powellite (calcium molybdate) was studied in derived from HSE06, and from the study of self-trapping (r²SCAN, with the carrier's self-interaction removed), with any spin-orbit correction, where its computed band gap (including any spin-orbit correction) minus the self-trapped hole level depth equals 3.74 eV.
The (101) facet of CaS₃ (calcium trisulfide) (P-42₁m) was studied in DFT (r2SCAN), where its IP equals 5.01 eV.
Within r²SCAN+rVV10, the (100) surface of Ba(BF4)F (Pmn21) (atoms: as cut) is found to have an IE (semilocal DFT) of 8.48 eV and an electron affinity (semilocal DFT) of -0.28 eV.
Bi₂Ga₄S₉ (P2₁/m) was studied in a calculation of effective masses (r²SCAN on HSE06+D3's structure, without spin-orbit coupling), where its energy of the lowest opposite-spin conduction state above the conduction band minimum equals 0.00 eV, its CB to CB+1 separation ΔE at the CBM k-point equals 0.29 eV, its minimum splitting between the top two valence bands near the VBM equals 0.02 eV, its m_h* along the lightest direction equals 1.15 m₀, its effective hole mass m_h* along the direction of largest mass equals 11.06 m₀ and its energy separation between the VBM and the opposite-spin valence band edge equals 0.00 eV.
Ir16GaSi15 (Cm) was studied in DFT (r2SCAN), where its atomic volume equals 14.1 Å³ per atom.
Within r²SCAN+rVV10, orthorhombic copper zinc germanium sulfide is found to have a ρ of 4.46 g/cm3, an energy above the lowest-energy combination of other phases of 6 meV atom⁻¹ and an E_coh of 3.84 eV atom⁻¹. Experimentally, it has a density of 4.35 g/cm³ (orthorhombic).
Within r²SCAN+U, KCrV₂O₇ (P2/c) is found to have a ρ of 3.84 g/cm3 and an energy above the lowest-energy combination of other phases of 2 meV atom⁻¹.
fluorite-type strontium fluoride was studied in r²SCAN+U+rVV10, where its net spin moment equals 0.00 μ_B/atom.